First-principles data

[PET-OMAD-S (machine-learned potential)] TiSiC2 (Ima2): formation enthalpy = -0.06 eV atom⁻¹
[DFT-PBEsol] Ti2Au3In3 (Amm2), at a pressure of 3 GPa: N(E) within ~0.2 eV of EF = 0.641 states/eV per atom
[DFT-PBE] InSbTe3, 2D sheet: calculated lowest direct bandgap = 1.041 eV
[PET-OMat-S (machine-learned potential)] rhombohedral BiAlO3 (R3c), at a pressure of 3 GPa: atomic volume = 11.1 Å³ per atom
[DFT-PBEsol] ZrGeO4 (zirconium germanate) (Cmmm), at a pressure of 1.5 GPa: static dielectric constant = 23.8
[DFT-PBEsol] CrTi2VC4 (C2/m), -0.8% biaxial strain in the (100) plane: atomic volume = 9.0 Å³ per atom
[DFT-PBEsol] MoReTe4, 2D sheet, uniaxial Δa/a0 = +2.4%, with a the shortest lattice vector: unit-cell parameter a = 3.428 Å, lattice parameter b = 6.108 Å, average nearest-neighbour interatomic distance = 2.679 Å, geometric thickness (center to center of the outermost atoms) = 3.985 Å, min. Mo–1NN distance = 2.721 Å, first-shell Mo bond distance (max.) = 2.972 Å
[rSCAN] Cd4Pb2S3Se3 (P3m1) (remark: doubtful): CBM effective mass = 0.71 m_0
[HSE03] ScBCO, sheet, on the lattice of InBCO: calculated lowest direct bandgap = 0.995 eV
[PBE+D3(BJ)] SnSSe (Imm2): atomic volume = 22.9 Å³ per atom
[PBEsol0] Li2BiNbO6 (R3), on the lattice of Li2TaNbO6: calculated lowest direct bandgap = 3.789 eV
[r2SCAN+D3(BJ)] AlB3As4 (Imm2): atomic volume = 20.2 Å³ per atom
[DFT (LDA)] HfNbSi4 (F222): N(E) within ~0.2 eV of EF = 0.229 states/eV per atom
[DFT-PBE] ordered Ba0.8Ca0.2O (I4/mmm), -0.8% (100) biaxial strain: CBM effective mass = 0.52 m_0
[DFT-PBEsol] Fe7Co (Immm), -0.5% (001) biaxial strain: unit-cell parameter a = 2.784 Å, lattice parameter b = 3.928 Å, c = 15.90 Å, mass per unit volume = 8.594 g cm⁻³, average nearest-neighbour interatomic distance = 2.407 Å, min. Fe–1NN distance = 2.407 Å
[DFT (LDA)] Co6ZnGeC2 (P4/mmm), +1.6% biaxial strain in the (001) plane: strain perpendicular to the (001) plane = -1.003 %